Relaxed structures from a DFT study of the reaction O3* → O2* + O* on Rh(211) precovered with 1.7 (MeCp) per nm²

They can include metastable forms and reference structures, such as a clean host or a free molecule. Learned potentials proposed many of the starting structures, and made any amorphous part.

A slab (C18H21Rh120), relaxed in rev-vdW-DF2 with the first 60 atoms held:
159
Lattice="13.4753 0 0 -2.6951 13.2031 0 0 0 25" pbc="T T F"
Rh 6.738 0 6
Rh -0.27 1.32 6
Rh 6.199 2.641 6
Rh -0.808 3.961 6
Rh 5.66 5.281 6
Rh -1.347 6.601 6
Rh 5.121 7.922 6
Rh -1.887 9.242 6
Rh 4.582 10.562 6
Rh -2.426 11.883 6
Rh 2.156 0.44 6.778
Rh 8.624 1.76 6.778
Rh 1.617 3.081 6.778
Rh 8.085 4.401 6.778
Rh 1.078 5.721 6.778
Rh 7.546 7.042 6.778
Rh 0.539 8.362 6.778
Rh 7.007 9.682 6.778
Rh 0 11.002 6.778
Rh 6.468 12.323 6.778
Rh 11.05 0.88 7.556
Rh 4.043 2.2 7.556
Rh 10.511 3.521 7.556
Rh 3.504 4.841 7.556
Rh 9.972 6.161 7.556
Rh 2.965 7.482 7.556
Rh 9.433 8.802 7.556
Rh 2.426 10.122 7.556
Rh 8.894 11.443 7.556
Rh 1.887 12.763 7.556
Rh 0 0 8.334
Rh 6.468 1.32 8.334
Rh -0.539 2.641 8.334
Rh 5.929 3.961 8.334
Rh -1.078 5.281 8.334
Rh 5.39 6.601 8.334
Rh -1.617 7.922 8.334
Rh 4.851 9.242 8.334
Rh -2.156 10.562 8.334
Rh 4.312 11.883 8.334
Rh 8.894 0.44 9.112
Rh 1.887 1.76 9.112
Rh 8.355 3.081 9.112
Rh 1.347 4.401 9.112
Rh 7.816 5.721 9.112
Rh 0.808 7.042 9.112
Rh 7.277 8.362 9.112
Rh 0.27 9.682 9.112
Rh 6.738 11.002 9.112
Rh -0.269 12.323 9.112
Rh 4.312 0.88 9.89
Rh 10.78 2.2 9.89
Rh 3.773 3.521 9.89
Rh 10.241 4.841 9.89
Rh 3.234 6.161 9.89
Rh 9.702 7.482 9.89
Rh 2.695 8.802 9.89
Rh 9.163 10.122 9.89
Rh 2.156 11.443 9.89
Rh 8.624 12.763 9.89
Rh 6.721 0.001 10.657
Rh 13.185 1.316 10.658
Rh 6.185 2.64 10.653
Rh 12.652 3.959 10.657
Rh 5.645 5.278 10.661
Rh 12.108 6.603 10.669
Rh 5.109 7.917 10.657
Rh 11.575 9.238 10.668
Rh 4.567 10.558 10.657
Rh 11.031 11.874 10.666
Rh 2.126 0.421 11.398
Rh 8.596 1.778 11.424
Rh 1.593 3.074 11.389
Rh 8.062 4.388 11.433
Rh 1.049 5.728 11.398
Rh 7.525 7.036 11.419
Rh 0.518 8.373 11.419
Rh 6.999 9.666 11.401
Rh -0.017 10.984 11.42
Rh 6.453 12.32 11.386
Rh 11.047 0.893 12.191
Rh 4.038 2.19 12.173
Rh 10.508 3.524 12.183
Rh 3.497 4.848 12.176
Rh 9.972 6.169 12.218
Rh 2.962 7.5 12.193
Rh 9.437 8.798 12.2
Rh 2.422 10.122 12.187
Rh 8.909 11.424 12.204
Rh 1.889 12.745 12.193
Rh 13.468 0.006 13.037
Rh 6.454 1.316 13.023
Rh -0.542 2.65 13.035
Rh 5.911 3.952 13.03
Rh 12.396 5.279 13.032
Rh 5.373 6.607 13.034
Rh -1.615 7.929 13.043
Rh 4.847 9.251 13.017
Rh -2.15 10.557 13.045
Rh 4.307 11.881 13.014
Rh 8.869 0.405 13.662
Rh 1.863 1.767 13.693
Rh 1.329 4.388 13.695
Rh 7.782 5.707 13.664
Rh 0.799 7.012 13.688
Rh 6.699 11.022 13.658
Rh -0.293 12.348 13.687
Rh 7.198 8.368 13.787
Rh 8.298 3.051 13.898
Rh 0.233 9.675 13.873
Rh 4.244 0.905 14.409
Rh 3.712 3.507 14.412
Rh 10.233 4.823 14.436
Rh 3.185 6.112 14.409
Rh 8.574 12.745 14.4
Rh 10.741 2.15 14.468
Rh 9.6 7.477 14.484
Rh 2.665 8.764 14.459
Rh 9.047 10.126 14.512
Rh 2.116 11.463 14.458
C 7.201 8.405 15.928
C 8.302 2.275 15.988
C 8.223 3.703 16.031
H 7.449 1.605 16.103
C 0.462 9.719 16.06
H 7.294 4.253 16.188
C 8.237 7.391 16.208
H 6.152 8.203 16.178
H 6.091 11.049 16.192
C 9.689 1.89 16.318
C 9.564 4.241 16.345
H -1.277 8.466 16.316
C 1.557 8.74 16.293
C 7.805 9.715 16.286
H -1.623 10.206 16.318
C 1.09 11.048 16.293
C 10.458 3.089 16.531
H 7.977 6.365 16.46
C 2.784 9.444 16.542
C 2.494 10.878 16.541
H 1.345 7.72 16.621
C 9.451 8.052 16.59
C -0.9 9.445 16.643
C 9.184 9.492 16.617
H 0.498 11.905 16.622
H 9.933 0.924 16.766
C 6.963 10.831 16.837
H 12.369 4.013 16.923
H 9.689 5.13 16.974
H 3.679 9.016 16.995
H 3.155 11.621 16.988
H 7.544 11.759 16.952
H 10.28 7.589 17.125
H 12.347 2.253 17.162
H 9.801 10.203 17.168
C 11.756 3.172 17.279
H -0.845 9.455 17.75
H 6.577 10.542 17.833
H 11.563 3.323 18.357
